* IGZO (InGaZnO₄) [#160], substitutional Al impurity at the Zn site (Al_Zn), site fraction 1/7: PBE substitution energy -3.15 eV
* InScYN₃ [#156], substitutional Ga impurity at the In site (Ga_In), site fraction 1/4: r2SCAN substitution energy 0.09 eV
* InGa3As4 [P-43m], Sn substituting for Ga, 1 in 12: r2SCAN (remark: doubtful) substitution energy 1.47 eV
* cesium peroxide (CsO) [#71], substitutional S impurity at the O site (S_O), site fraction 1/16: PBEsol substitution energy 0.08 eV
* ordered Sc₀.₅In₀.₅N [#156], substitutional C impurity at the N site (C_N) (site 4 of 6), site fraction 1/18: PBEsol substitution energy 3.54 eV
* ordered Cd₀.₅Zn₀.₅Te [#160], substitutional Ga impurity at the Cd site (Ga_Cd), site fraction 1/7: PBEsol (remark: doubtful: it includes the strain energy of another functional's geometry) substitution energy 0.73 eV
* W3MoSi8 [Cmmm], As substituting for Si (next to 1 Mo, 5 Si and 4 W), 1 in 24: PW91 (remark: doubtful: it includes the strain energy of another functional's geometry) substitution energy 1.18 eV
* anti-bixbyite beryllium phosphide, substitutional Al impurity at the Be site (Al_Be), site fraction 1/24: LDA (remark: doubtful: it includes the strain energy of another functional's geometry) substitution energy 1.16 eV
* Ga₃PAs₂ [#156], substitutional Se impurity at the P site (Se_P), site fraction 1/4: PET-OMat-S+D3(BJ) (machine-learned potential) substitution energy 0.11 eV
* ordered Hf₀.₅Zr₀.₅Se₂ [#164], substitutional Cl impurity at the Se site (Cl_Se) (site 4 of 4), site fraction 1/24: PBE+D3(BJ) substitution energy -0.48 eV
* tantalum disilicide (TaSi₂) [#153], substitutional As impurity at the Si site (As_Si), site fraction 1/18: PET-MAD-S 1.6 (machine-learned potential) substitution energy 0.38 eV
* D022 NbAl3 [I4/mmm], Ge substituting for Al (site 2 of 2), 1 in 27: PET-MAD-S 1.6 (machine-learned potential) substitution energy 0.42 eV
* LuY₂LaO₆ [#156], substitutional Mg impurity at the Lu site (Mg_Lu), site fraction 1/4: PBEsol (remark: doubtful) substitution energy 4.78 eV
* Cd₃SSe₂ [#164], substitutional P impurity at the S site (P_S), site fraction 1/4: PBEsol substitution energy 1.81 eV
* Al₂GaBSb₄ [#156], substitutional Zn impurity at the Al site (Zn_Al) (site 1 of 2), site fraction 1/8: PBEsol substitution energy 0.19 eV
* In₃P₂As [#119], substitutional Sb impurity at the As site (Sb_As), site fraction 1/5: SevenNet-0 (machine-learned potential) substitution energy 0.49 eV
* NiCo₃Si₈ [#221], substitutional Sb impurity at the Si site (Sb_Si), site fraction 1/16: SCAN (remark: doubtful: it includes the strain energy of another functional's geometry) substitution energy 1.71 eV
* Sn₂Zr₂S₅Se₃ [#8], substitutional Cl impurity at the S site (Cl_S) (site 2 of 3), site fraction 1/10: r2SCAN substitution energy -0.94 eV
* lanthana (La₂O₃) [#191], substitutional N impurity at the O site (N_O), doped at 1 in 18, biaxially strained by +2% in the (0001) plane: SevenNet-l3i5 (machine-learned potential) substitution energy 4.92 eV
* ReWO₆ [#225], substitutional vanadium impurity at the W site, site fraction 1/4: r2SCAN (remark: doubtful) substitution energy 0.88 eV
* tungsten(VI) oxide (WO₃) [#59], substitutional Ta impurity at the W site (Ta_W), doped at 1 in 8, biaxially strained by -1% in the (100) plane: PBEsol substitution energy -0.42 eV
* K3GaO3 [#12], Rb substitutional on K (6-fold site), 1 in 12: PBE+D3(BJ) substitution energy 0.30 eV
* PdAg₂O₂ [#12], substitutional Bi impurity at the Pd site (Bi_Pd), site fraction 1/7: PBEsol (remark: doubtful: it includes the strain energy of another functional's geometry) substitution energy -0.04 eV
* Al₄PAs₂Sb [#25], substitutional Se impurity at the P site (Se_P), site fraction 1/4: PBE (remark: doubtful: it includes the strain energy of another functional's geometry) substitution energy 0.78 eV